Calculated properties

Formula & Space group & System & Functional & Remark & Result \\
\hline
MoW$_3$S$_2$Se$_6$ & No. 156 & - & PBE+D3(BJ) & - & lattice constant a 3.247 angstrom; c-axis lattice parameter 25.22 angstrom \\
(10-10) ordered Sn$_{0.5}$Ge$_{0.5}$ surface & No. 194 & 7.1 Å thick film & r2SCAN meta-GGA & doubtful & average DOS within approximately ±0.2 eV of the Fermi level 0.452 states/eV per atom \\
ordered GeS$_{0.25}$Se$_{0.75}$ & No. 6 & - & rVV10 & - & mean Se–neighbor distance (3 nearest neighbors) 2.623 angstrom \\
MoN & P3m1 & P substituting for N, 1 in 18 & PW91 & doubtful: it includes the strain energy of another functional's geometry & substitution energy 1.4 eV \\
tetragonal LiH$_2$N & - & neutral H vacancy (site 1 of 2), supercell size: 32 atoms & GGA-PBE & - & total magnetization of the cell 1 μB; largest atomic spin magnetic moment 0.949 μB \\
Al3GaAs3Sb & Pm & - & DFT-LDA & doubtful & hole effective mass (harmonic mean over directions) 0.340 m0 \\
(110) monoclinic Cr$_3$Se$_4$ surface & - & 10.5 Å thick film & RPBE & - & average DOS within approximately ±0.2 eV of the Fermi level 0.344 states/eV per atom; spin polarization P close to the Fermi level 100 %; largest atomic spin magnetic moment 3.482 μB \\
HfO2 & - & (100) film, about 10 Å thick & GGA-PBEsol & - & VBM depth below vacuum 7.0 eV \\
Ca$_3$PCl$_3$ & No. 221 & - & GGA-PBEsol & - & calculated maximum bandgap in the neighbourhood of the Fermi energy 1.877 eV; calculated HOMO-LUMO gap 1.877 eV \\
Si$_4$N$_4$SO & No. 8 & neutral N vacancy (site 2 of 2), supercell size: 30 atoms & GGA-PBE & - & mean outward relaxation of the nearest neighbours around the defect -0.087 angstrom; displacement d$_{max}$ of the most displaced host atom 0.272 angstrom \\
(001) Ti$_2$CN surface & No. 59 & 6.0 Å thick film & GGA-PBEsol & - & WF 4.1 eV \\
(001) MoPt2-type Ni$_2$V surface & - & 11.3 Å thick film & optB86b-vdW & - & WF 5.1 eV \\
(111) L12 FeNi$_3$ surface & No. 221 & 4.1 Å thick film & GGA-PBE & doubtful & average DOS within approximately ±0.2 eV of the Fermi level 1.167 states/eV per atom; spin polarization P close to the Fermi level -72.45 % \\
(100) perovskite lutetium chromite surface & - & 8.2 Å thick film & GGA-PBEsol & not the ground state & surface energy per unit area 1.7 J m⁻² \\
Ga$_2$InPAs$_2$ & No. 156 & Si dopant on a Ga site (next to 1 As and 3 P), dopant: Si, 25% & GGA-PBE & - & lattice constant a 4.141 angstrom; c-axis lattice parameter 9.890 angstrom; average nearest-neighbor distance at the 4-coordinate dopant site 2.423 angstrom; relative change in volume per atom -0.654 % \\
Al3PAs2 & Imm2 & (010) surface, 6.0 Å film & HSE06@PBE & - & calculated lowest direct band-gap energy E$_{dir}$ 1.214 eV \\
(001) ordered Hf$_{0.5}$Zr$_{0.5}$O$_2$ surface & No. 14 & 10.7 Å thick film & GGA-PBE & doubtful: it includes the strain energy of another functional's geometry & surface energy per unit area 1.3 J m⁻² \\
Ge (germanium) & - & (001) surface, H-capped slab of thickness 17.1 Å & r2SCAN+D3(BJ) & - & CBM depth below vacuum 3.6 eV \\
Mg$_2$GeSiN$_4$ & No. 7 & Ga dopant on a Si site, substituted fraction x = 1/4 & DFT-LDA & - & total magnetization of the cell 0.947 μB; largest atomic spin magnetic moment 0.192 μB \\
Bi2BrI5 & Cm & sheet, 4 layers & PBE+D3(BJ) & - & energy of cleavage 0.2 J m⁻² \\
Pb3ZrTi2O9 & Cm & N substituting for O (site 3 of 6), 1 in 18 & SevenNet-l3i5 (machine-learned potential) & - & substitution energy 4.5 eV \\
BN & - & neutral B vacancy in a sheet, 32-atom cell, N-rich & RPBE & - & formation energy E$_f$ 7.4 eV \\
Nb$_2$VTa$_3$N$_6$ & No. 157 & - & PET-OMat-S (machine-learned potential) & - & isotropic shear modulus μ (Hill approximation) 166.8 GPa; Hill-averaged Young's modulus 421.4 GPa; highest phonon frequency at q = 0 for the cell used in the calculation 675.1 1/cm; mixing energy relative to Ta$_2$NbN$_3$ and V$_2$NbN$_3$ in the P-62m structure -13.18 meV/atom; ν (Hill average) 0.264; v$_L$ (polycrystal) 7.021 km s⁻¹ \\
Na3Li3Sb2 & P3m1 & (11-20) surface, 10.1 Å film & GGA-PBE & - & CBM depth below vacuum 2.7 eV \\